Calculated properties

gas-phase reaction GeH3F → GeH3 + F; ωB97M(2)//PBE0-D3(BJ); BDE at 298 K 523.0 kJ/mol
gas-phase reaction Sb(NiPr2)3 → Sb(NiPr2)2 + NiPr2; ωB97M(2)//PBE0-D3(BJ) (remark: not checked against measurements); BDE at 298 K 205.8 kJ/mol
gas-phase reaction Zr(NMe2)3(OAc) → Zr(NMe2)3 + OAc; PBE0-D3(BJ) (remark: not checked against measurements; the functionals disagree widely); BDE at 298 K 518.9 kJ/mol; reaction entropy at 298 K and 1 bar 184 J/(mol K)
gas-phase reaction PdMe2(cod) → PdMe2 + cod, cod: 1,5-cyclooctadiene; ωB97M-V//PBE0-D3(BJ) (remark: not checked against measurements); BDE at 298 K 160.5 kJ/mol; Δ_rG (298 K, 1 bar) 100 kJ/mol; Δ_rG (500 K, 1 bar) 60 kJ/mol; Δ_rG (700 K, 1 bar) 22 kJ/mol
gas-phase reaction Li(C5Me5) → Li + C5Me5; r2SCAN-D4//PBE0-D3(BJ) (remark: not checked against measurements); BDE at 298 K 281.5 kJ/mol
gas-phase reaction Ga(NHtBu)3 → Ga(NHtBu)2 + NHtBu; ωB97M(2)//PBE0-D3(BJ) (remark: not checked against measurements); BDE at 298 K 349.9 kJ/mol
gas-phase reaction TeCl(OiPr) → TeCl + OiPr; ωB97M(2)//PBE0-D3(BJ) (remark: not checked against measurements; spin-orbit coupling is treated only roughly); BDE at 298 K 235.9 kJ/mol
gas-phase reaction BBr3(AsH3) → BBr3 + AsH3; CCSD(T)//PBE0-D3(BJ); BDE at 298 K 12.2 kJ/mol
gas-phase reaction ZrMe4 → ZrMe3 + Me; CCSD(T)//PBE0-D3(BJ) (remark: not checked against measurements); BDE at 298 K 312.8 kJ/mol
gas-phase reaction GaMe3(thf) → GaMe3 + THF, thf: tetrahydrofuran; ωB97M-V//PBE0-D3(BJ) (remark: this method missed its lab check); BDE at 298 K 61.2 kJ/mol; Δ_rG (298 K, 1 bar) 12 kJ/mol; Δ_rG (500 K, 1 bar) -21 kJ/mol; Δ_rG (700 K, 1 bar) -53 kJ/mol
gas-phase reaction GaH2(SiH3) → GaH(SiH3) + H; PBE0-D3(BJ) (remark: not checked against measurements); BDE at 298 K 313.6 kJ/mol; reaction entropy at 298 K and 1 bar 111 J/(mol K)
gas-phase reaction MoO2Cl2(PMe3) → MoO2Cl2 + PMe3; CCSD(T)//PBE0-D3(BJ); BDE at 298 K 101.3 kJ/mol
gas-phase reaction Ge(acnac)2 → Ge(acnac) + acnac, acnac: 4-methylamino-3-penten-2-onato; r2SCAN-D4//PBE0-D3(BJ) (remark: not checked against measurements); BDE at 298 K 285.8 kJ/mol
gas-phase reaction ScCp2H → ScCp2 + H; r2SCAN-D4//PBE0-D3(BJ) (remark: not checked against measurements); BDE at 298 K 279.2 kJ/mol
gas-phase reaction GeMe2 → GeMe + Me; ωB97M-V//PBE0-D3(BJ) (remark: a structure keeps a stray imaginary mode); BDE at 298 K 266.8 kJ/mol; Δ_rG (298 K, 1 bar) 225 kJ/mol; Δ_rG (500 K, 1 bar) 195 kJ/mol; Δ_rG (700 K, 1 bar) 165 kJ/mol
the gas-phase reaction RhBr3 → RhBr2 + Br; PBE0-D3(BJ) (remark: not checked against measurements; a ground state's spin is unsure); BDE at 298 K 172.5 kJ/mol; reaction entropy at 298 K and 1 bar 125 J/(mol K)
gas-phase reaction GeH2Et2 → GeHEt2 + H; PBE0-D3(BJ); BDE at 298 K 342.3 kJ/mol; reaction entropy at 298 K and 1 bar 125 J/(mol K)
the gas-phase reaction SiI3 → SiI2 + I; r2SCAN-D4//PBE0-D3(BJ); BDE at 298 K 171.5 kJ/mol
gas-phase reaction ZrCpBr3 → ZrCpBr2 + Br; PBE0-D3(BJ) (remark: not checked against measurements); BDE at 298 K 387.7 kJ/mol; reaction entropy at 298 K and 1 bar 160 J/(mol K)
gas-phase reaction Ir(MeCp)(C2H4)2 → Ir(MeCp)(C2H4) + C2H4; PBE0-D3(BJ) (remark: not checked against measurements); BDE at 298 K 206.6 kJ/mol; reaction entropy at 298 K and 1 bar 173 J/(mol K)
gas-phase reaction Ge(tBu)4 → Ge(tBu)3 + tBu; ωB97M-V//PBE0-D3(BJ); BDE at 298 K 263.5 kJ/mol; Δ_rG (298 K, 1 bar) 189 kJ/mol; Δ_rG (500 K, 1 bar) 140 kJ/mol; Δ_rG (700 K, 1 bar) 93 kJ/mol
gas-phase reaction SnF2Cl2 → SnF2Cl + Cl; ωB97M-V//PBE0-D3(BJ); BDE at 298 K 350.0 kJ/mol; Δ_rG (298 K, 1 bar) 308 kJ/mol; Δ_rG (500 K, 1 bar) 278 kJ/mol; Δ_rG (700 K, 1 bar) 249 kJ/mol
gas-phase reaction InMe3(py) → InMe3 + pyridine, py: pyridine; PBE0-D3(BJ) (remark: this method missed its lab check); BDE at 298 K 68.5 kJ/mol; reaction entropy at 298 K and 1 bar 154 J/(mol K)
the gas-phase reaction CoCp(CO)(N2) → CoCp(N2) + CO; ωB97M(2)//PBE0-D3(BJ) (remark: this method missed its lab check; far from the other functionals; a ground state's spin is unsure); BDE at 298 K 268.6 kJ/mol